Q: What does a collision-limit estimate on r2SCAN-D4//PBE0-D3(BJ) give for the gas-phase reaction ZrF4(OH2) → ZrF4 + H2O (remark: not checked against measurements)?
A: The log10 of an upper bound on the high-pressure rate constant in s⁻¹ (200 °C) is 8.6, the log10 of an upper bound on the high-pressure rate constant in s⁻¹ (300 °C) is 9.8 and the log10 of an upper bound on the high-pressure rate constant in s⁻¹ (400 °C) is 10.7.

Q: What does a collision-limit estimate on r2SCAN-D4//PBE0-D3(BJ) give for the gas-phase reaction W(CO)5(NCMe) → W(CO)5 + MeCN (NCMe: acetonitrile) (remark: not checked against measurements)?
A: The log10 of an upper bound on the high-pressure rate constant in s⁻¹ (200 °C) is 1.6, the log10 of an upper bound on the high-pressure rate constant in s⁻¹ (300 °C) is 4.5 and the log10 of an upper bound on the high-pressure rate constant in s⁻¹ (400 °C) is 6.6.

Q: What does a collision-limit estimate on PBE0-D3(BJ) give for the gas-phase reaction YCl3(py) → YCl3 + pyridine (py: pyridine) (remark: not checked against measurements)?
A: The log10 of an upper bound on the high-pressure rate constant in s⁻¹ (200 °C) is 0.5, the log10 of an upper bound on the high-pressure rate constant in s⁻¹ (300 °C) is 3.5 and the log10 of an upper bound on the high-pressure rate constant in s⁻¹ (400 °C) is 5.6.

Task: estimate the a collision-limit estimate on r2SCAN-D4//PBE0-D3(BJ) result for the gas-phase reaction MoMeCl5 → MoCl5 + Me (remark: not checked against measurements; at the collision or kT/h limit).
Answer: log10 of an upper bound on the high-pressure rate constant in s⁻¹ (200 °C) 13.0 and log10 of an upper bound on the high-pressure rate constant in s⁻¹ (300 °C) 13.1

Task: estimate the a collision-limit estimate on PBE0-D3(BJ) result for the gas-phase reaction RuCpH(CO)2 → RuCpH(CO) + CO (remark: not checked against measurements).
Answer: log10 of an upper bound on the high-pressure rate constant in s⁻¹ (200 °C) -9.9, log10 of an upper bound on the high-pressure rate constant in s⁻¹ (300 °C) -5.0 and log10 of an upper bound on the high-pressure rate constant in s⁻¹ (400 °C) -1.5

Task: estimate the a collision-limit estimate on ωB97M-V//PBE0-D3(BJ) result for the gas-phase reaction Sb(SiH3)3 → Sb(SiH3)2 + SiH3 (remark: not checked against measurements).
Answer: log10 of an upper bound on the high-pressure rate constant in s⁻¹ (200 °C) -9.0, log10 of an upper bound on the high-pressure rate constant in s⁻¹ (300 °C) -4.2 and log10 of an upper bound on the high-pressure rate constant in s⁻¹ (400 °C) -0.8

Q: What does a collision-limit estimate on CCSD(T)//PBE0-D3(BJ) give for the gas-phase reaction Ir(hfac)(C2H4)2 → Ir(C2H4)2 + hfac (hfac: hexafluoroacetylacetonato) (remark: not checked against measurements)?
A: The log10 of an upper bound on the high-pressure rate constant in s⁻¹ (200 °C) is -22.9, the log10 of an upper bound on the high-pressure rate constant in s⁻¹ (300 °C) is -15.1 and the log10 of an upper bound on the high-pressure rate constant in s⁻¹ (400 °C) is -9.7.

Task: estimate the a collision-limit estimate on CCSD(T)//PBE0-D3(BJ) result for the gas-phase reaction MgCp(OEt) → MgCp + OEt (remark: not checked against measurements).
Answer: log10 of an upper bound on the high-pressure rate constant in s⁻¹ (200 °C) -26.3, log10 of an upper bound on the high-pressure rate constant in s⁻¹ (300 °C) -18.5 and log10 of an upper bound on the high-pressure rate constant in s⁻¹ (400 °C) -13.0

Q: What does a collision-limit estimate on r2SCAN-D4//PBE0-D3(BJ) give for the gas-phase reaction [Pb(OiPr)2]2 → 2 Pb(OiPr)2 (remark: not checked against measurements)?
A: The log10 of an upper bound on the high-pressure rate constant in s⁻¹ (200 °C) is 2.1, the log10 of an upper bound on the high-pressure rate constant in s⁻¹ (300 °C) is 5.5 and the log10 of an upper bound on the high-pressure rate constant in s⁻¹ (400 °C) is 7.8.

Task: estimate the a collision-limit estimate on ωB97M-V//PBE0-D3(BJ) result for the gas-phase reaction BMe2(SiH3) → BMe2 + SiH3 (remark: not checked against measurements).
Answer: log10 of an upper bound on the high-pressure rate constant in s⁻¹ (200 °C) -21.4, log10 of an upper bound on the high-pressure rate constant in s⁻¹ (300 °C) -14.6 and log10 of an upper bound on the high-pressure rate constant in s⁻¹ (400 °C) -9.8

Q: What does a collision-limit estimate on ωB97M(2)//PBE0-D3(BJ) give for the gas-phase reaction Si(NMe2)(OMe)3 → Si(NMe2)(OMe)2 + OMe (remark: not checked against measurements)?
A: The log10 of an upper bound on the high-pressure rate constant in s⁻¹ (200 °C) is -37.2, the log10 of an upper bound on the high-pressure rate constant in s⁻¹ (300 °C) is -27.3 and the log10 of an upper bound on the high-pressure rate constant in s⁻¹ (400 °C) is -20.4.

Task: estimate the a collision-limit estimate on ωB97M-V//PBE0-D3(BJ) result for the gas-phase reaction MoCl5(NCO) → MoCl5 + NCO (remark: not checked against measurements; unsure, as CCSD(T) disagrees).
Answer: log10 of an upper bound on the high-pressure rate constant in s⁻¹ (200 °C) 5.5, log10 of an upper bound on the high-pressure rate constant in s⁻¹ (300 °C) 7.9 and log10 of an upper bound on the high-pressure rate constant in s⁻¹ (400 °C) 9.5

Task: estimate the a collision-limit estimate on CCSD(T)//PBE0-D3(BJ) result for the gas-phase reaction Ti(OH)(OMe)3 → Ti(OH)(OMe)2 + OMe (remark: not checked against measurements).
Answer: log10 of an upper bound on the high-pressure rate constant in s⁻¹ (200 °C) -24.7, log10 of an upper bound on the high-pressure rate constant in s⁻¹ (300 °C) -17.0 and log10 of an upper bound on the high-pressure rate constant in s⁻¹ (400 °C) -11.5

Task: estimate the a collision-limit estimate on ωB97M-V//PBE0-D3(BJ) result for the gas-phase reaction ZnClBr → ZnBr + Cl (remark: not checked against measurements).
Answer: log10 of an upper bound on the high-pressure rate constant in s⁻¹ (200 °C) -30.4, log10 of an upper bound on the high-pressure rate constant in s⁻¹ (300 °C) -22.2 and log10 of an upper bound on the high-pressure rate constant in s⁻¹ (400 °C) -16.4

Q: What does a collision-limit estimate on PBE0-D3(BJ) give for the gas-phase reaction Hf(MeCp)Me3 → Hf(MeCp)Me2 + Me (remark: not checked against measurements)?
A: The log10 of an upper bound on the high-pressure rate constant in s⁻¹ (200 °C) is -16.5, the log10 of an upper bound on the high-pressure rate constant in s⁻¹ (300 °C) is -10.5 and the log10 of an upper bound on the high-pressure rate constant in s⁻¹ (400 °C) is -6.2.

Task: estimate the a collision-limit estimate on r2SCAN-D4//PBE0-D3(BJ) result for the gas-phase reaction AsCl2 → AsCl + Cl (remark: not checked against measurements).
Answer: log10 of an upper bound on the high-pressure rate constant in s⁻¹ (200 °C) -19.1, log10 of an upper bound on the high-pressure rate constant in s⁻¹ (300 °C) -13.0 and log10 of an upper bound on the high-pressure rate constant in s⁻¹ (400 °C) -8.8

Q: What does a collision-limit estimate on ωB97M-V//PBE0-D3(BJ) give for the gas-phase reaction [Mo(NH2)4]2 → 2 Mo(NH2)4 (remark: not checked against measurements; the functionals disagree widely; spin-contaminated)?
A: The log10 of an upper bound on the high-pressure rate constant in s⁻¹ (200 °C) is 2.0, the log10 of an upper bound on the high-pressure rate constant in s⁻¹ (300 °C) is 5.2 and the log10 of an upper bound on the high-pressure rate constant in s⁻¹ (400 °C) is 7.4.

Q: What does a collision-limit estimate on ωB97M-V//PBE0-D3(BJ) give for the gas-phase reaction ZrCl3(NC4H8) → ZrCl3 + NC4H8 (NC4H8: pyrrolidino) (remark: not checked against measurements)?
A: The log10 of an upper bound on the high-pressure rate constant in s⁻¹ (200 °C) is -21.6, the log10 of an upper bound on the high-pressure rate constant in s⁻¹ (300 °C) is -14.5 and the log10 of an upper bound on the high-pressure rate constant in s⁻¹ (400 °C) is -9.5.

Q: What does a collision-limit estimate on r2SCAN-D4//PBE0-D3(BJ) give for the gas-phase reaction Hf(tBu)4 → Hf(tBu)3 + tBu (remark: not checked against measurements; the functionals disagree widely)?
A: The log10 of an upper bound on the high-pressure rate constant in s⁻¹ (200 °C) is -6.1, the log10 of an upper bound on the high-pressure rate constant in s⁻¹ (300 °C) is -1.3 and the log10 of an upper bound on the high-pressure rate constant in s⁻¹ (400 °C) is 2.0.

Q: What does a collision-limit estimate on PBE0-D3(BJ) give for the gas-phase reaction SnCl3(OiPr) → SnCl3 + OiPr (remark: not checked against measurements)?
A: The log10 of an upper bound on the high-pressure rate constant in s⁻¹ (200 °C) is -12.5, the log10 of an upper bound on the high-pressure rate constant in s⁻¹ (300 °C) is -6.9 and the log10 of an upper bound on the high-pressure rate constant in s⁻¹ (400 °C) is -3.0.

Q: What does a collision-limit estimate on r2SCAN-D4//PBE0-D3(BJ) give for the gas-phase reaction Rh(acac)(C2H4)2 → Rh(acac)(C2H4) + C2H4 (acac: acetylacetonato) (remark: not checked against measurements)?
A: The log10 of an upper bound on the high-pressure rate constant in s⁻¹ (200 °C) is -1.6, the log10 of an upper bound on the high-pressure rate constant in s⁻¹ (300 °C) is 2.0 and the log10 of an upper bound on the high-pressure rate constant in s⁻¹ (400 °C) is 4.5.

Task: estimate the a collision-limit estimate on ωB97M(2)//PBE0-D3(BJ) result for the gas-phase reaction ZrCl3(acac) → ZrCl2(acac) + Cl (acac: acetylacetonato) (remark: not checked against measurements).
Answer: log10 of an upper bound on the high-pressure rate constant in s⁻¹ (200 °C) -29.5, log10 of an upper bound on the high-pressure rate constant in s⁻¹ (300 °C) -21.4 and log10 of an upper bound on the high-pressure rate constant in s⁻¹ (400 °C) -15.8

Q: What does a collision-limit estimate on PBE0-D3(BJ) give for the gas-phase reaction BH2(SiH3) → BH(SiH3) + H (remark: not checked against measurements)?
A: The log10 of an upper bound on the high-pressure rate constant in s⁻¹ (200 °C) is -28.3, the log10 of an upper bound on the high-pressure rate constant in s⁻¹ (300 °C) is -20.4 and the log10 of an upper bound on the high-pressure rate constant in s⁻¹ (400 °C) is -14.8.

Q: What does a collision-limit estimate on ωB97M-V//PBE0-D3(BJ) give for the gas-phase reaction Cr(CO)5(PMe3) → Cr(CO)4(PMe3) + CO (remark: not checked against measurements)?
A: The log10 of an upper bound on the high-pressure rate constant in s⁻¹ (200 °C) is -0.6, the log10 of an upper bound on the high-pressure rate constant in s⁻¹ (300 °C) is 2.6 and the log10 of an upper bound on the high-pressure rate constant in s⁻¹ (400 °C) is 4.9.

Q: What does a collision-limit estimate on ωB97M-V//PBE0-D3(BJ) give for the gas-phase reaction Sc(iBu)3 → Sc(iBu)2 + iBu (remark: not checked against measurements)?
A: The log10 of an upper bound on the high-pressure rate constant in s⁻¹ (200 °C) is -12.4, the log10 of an upper bound on the high-pressure rate constant in s⁻¹ (300 °C) is -6.6 and the log10 of an upper bound on the high-pressure rate constant in s⁻¹ (400 °C) is -2.6.

Q: What does a collision-limit estimate on PBE0-D3(BJ) give for the gas-phase reaction P(iBu)3 → P(iBu)2 + iBu (remark: not checked against measurements)?
A: The log10 of an upper bound on the high-pressure rate constant in s⁻¹ (200 °C) is -10.3, the log10 of an upper bound on the high-pressure rate constant in s⁻¹ (300 °C) is -4.7 and the log10 of an upper bound on the high-pressure rate constant in s⁻¹ (400 °C) is -0.8.

Q: What does a collision-limit estimate on r2SCAN-D4//PBE0-D3(BJ) give for the gas-phase reaction TeMe(SiH3) → TeMe + SiH3 (remark: not checked against measurements; spin-orbit coupling is treated only roughly)?
A: The log10 of an upper bound on the high-pressure rate constant in s⁻¹ (200 °C) is -9.3, the log10 of an upper bound on the high-pressure rate constant in s⁻¹ (300 °C) is -4.6 and the log10 of an upper bound on the high-pressure rate constant in s⁻¹ (400 °C) is -1.4.

Task: estimate the a collision-limit estimate on r2SCAN-D4//PBE0-D3(BJ) result for the gas-phase reaction Rh(MeCp)(CO)2 → Rh(CO)2 + MeCp (remark: not checked against measurements).
Answer: log10 of an upper bound on the high-pressure rate constant in s⁻¹ (200 °C) -18.5, log10 of an upper bound on the high-pressure rate constant in s⁻¹ (300 °C) -11.7 and log10 of an upper bound on the high-pressure rate constant in s⁻¹ (400 °C) -6.9

Task: estimate the a collision-limit estimate on ωB97M-V//PBE0-D3(BJ) result for the gas-phase reaction [Zn(OMe)2]2 → 2 Zn(OMe)2 (remark: not checked against measurements).
Answer: log10 of an upper bound on the high-pressure rate constant in s⁻¹ (200 °C) -0.5, log10 of an upper bound on the high-pressure rate constant in s⁻¹ (300 °C) 2.8 and log10 of an upper bound on the high-pressure rate constant in s⁻¹ (400 °C) 5.1

Q: What does a collision-limit estimate on CCSD(T)//PBE0-D3(BJ) give for the gas-phase reaction GeCl(NMe2)3 → Ge(NMe2)3 + Cl (remark: not checked against measurements)?
A: The log10 of an upper bound on the high-pressure rate constant in s⁻¹ (200 °C) is -28.6, the log10 of an upper bound on the high-pressure rate constant in s⁻¹ (300 °C) is -20.7 and the log10 of an upper bound on the high-pressure rate constant in s⁻¹ (400 °C) is -15.1.

Task: estimate the a collision-limit estimate on ωB97M-V//PBE0-D3(BJ) result for the gas-phase reaction In(triaz) → In + triaz (triaz: 1,3-diisopropyltriazenido) (remark: not checked against measurements; unsure, as CCSD(T) disagrees; spin-orbit coupling is treated only roughly).
Answer: log10 of an upper bound on the high-pressure rate constant in s⁻¹ (200 °C) -16.6, log10 of an upper bound on the high-pressure rate constant in s⁻¹ (300 °C) -10.8 and log10 of an upper bound on the high-pressure rate constant in s⁻¹ (400 °C) -6.7

Q: What does a collision-limit estimate on CCSD(T)//PBE0-D3(BJ) give for the gas-phase reaction Al(OiPr)3 → Al(OiPr)2 + OiPr (remark: not checked against measurements)?
A: The log10 of an upper bound on the high-pressure rate constant in s⁻¹ (200 °C) is -33.3, the log10 of an upper bound on the high-pressure rate constant in s⁻¹ (300 °C) is -23.7 and the log10 of an upper bound on the high-pressure rate constant in s⁻¹ (400 °C) is -17.0.